wurtzite AlN [P63mc], Mg on Al's site next to Si on Al's site, charge +1, spin 1/2, about C1 symmetry, nucleus: N with 4 Al at 1.89 to 1.90 Å, 2.91 Å from the atom with the most spin by DD-PBE0 on HSE06 geometries → isotropic ¹⁴N hyperfine coupling a 2.40 MHz, axial ¹⁴N hyperfine coupling b (A∥ = a + 2b) 3.27 MHz, quadrupole coupling eQVzz/h of ¹⁴N 0.40 MHz, net spin on the atom (in its Voronoi cell) 0.058 electrons